DFT results

Calculations on cubic TiS2 [Fd-3m] with HSE06 hybrid DFT yield a theoretical band gap of 0.25 eV. Measurements on TiS2 (1T, P-3m1) find a band gap of 0.17 eV.

With HSE06 hybrid DFT, we obtain for monoclinic GaTe [C2/m] a theoretical band gap of 1.68 eV. In experiments on it, the band gap is 1.69 eV (298 K).

With PBE0, we obtain for Y3IrO6 [R-3] a theoretical band gap of 4.70 eV.

With HSE06 hybrid DFT, we obtain for AuCs$_{8}$Cu$_{16}$Se$_{32}$V$_{7}$ [P1, No. 1] a theoretical band gap of 0.47 eV.

Calculations on α-lead fluoride [Pnma, No. 62] with HSE06+D3 yield a theoretical band gap of 5.57 eV. In the lab, PbF2 (phase not stated) shows a band gap of 5.8 eV (300 K).

Calculations on CuPtS$_{2}$ [Pmna, No. 53] with HSE06 hybrid DFT yield a theoretical band gap of 0.00 eV.

With HSE06 hybrid DFT, we obtain for AgMg3Al4(HPO4)4(PO4)4·8H2O [P1] a theoretical band gap of 2.61 eV.

Calculations on mercury telluride (HgTe) [P3$_{2}$21, No. 154] with HSE06 hybrid DFT yield a theoretical band gap of 0.88 eV. Measurements on HgTe (phase not stated) find a band gap of 0.0 eV (zero-gap material).

With HSE06 hybrid DFT, we obtain for Al$_{5}$As$_{3}$S$_{3}$ [Cm, No. 8] a theoretical band gap of 2.39 eV.

With HSE06 hybrid DFT, we obtain for o-B$_{12}$C$_{2}$Mg a theoretical band gap of 2.94 eV.

With HSE06 hybrid DFT, we obtain for InN$_{2}$Y [Pmma, No. 51] a theoretical band gap of 1.35 eV.

Calculations on LaCuSe2 [P3m1] with HSE06 hybrid DFT yield a theoretical band gap of 2.17 eV.

With HSE06 hybrid DFT, we obtain for scheelite thorium germanate a theoretical band gap of 6.08 eV.

With DD-RSH-CAM, we obtain for BiBr$_{48}$Er$_{7}$Na$_{24}$ [P-1, No. 2] (remark: 4f levels left out) a theoretical band gap of 6.08 eV.

Calculations on ZnRu₂U [P4/mmm] with DFT (PBEsol) yield a theoretical band gap of 0.00 eV.

With HSE06 hybrid DFT, we obtain for InSe$_{3}$Si [P-31m, No. 162] a theoretical band gap of 1.50 eV.